First-principles data

compound	case	theory	remark	result
low-density a-InGaZnO4 (ρ = 5.53 g/cm³)	Ga atom (with a share of the trapped electrons; neighbours O at 1.86, 1.86 and 1.93 Å; nearest metal In at 2.65 Å; 1.8 Å from the defect) at an O vacancy (charge 0; the missing O was bonded to 2 In and 1 Ga; nearest metals Ga at 1.8 Å, In at 1.8 Å, In at 2.7 Å, Ga at 2.9 Å and Zn at 3.3 Å)	HSE06 ΔSCF on r2SCAN geometries	not checked against measurements; a learned potential made the glass	core-level Ga 2p binding-energy shift (relative to its element's mean in the defect-free film) -0.73 eV
monoclinic gallium(III) oxide	O_i, charge -2, atom: Ga with 5 O at 1.84 to 2.05 Å, 2.1 Å from the defect	HSE06 ΔSCF on r2SCAN geometries	such values missed their lab check, which had only other elements	core-level Ga 2p binding-energy shift (relative to the same site in the perfect crystal) -1.06 eV; core-level Ga 2p binding-energy shift (relative to the mean over Ga's sites in the perfect crystal) -1.02 eV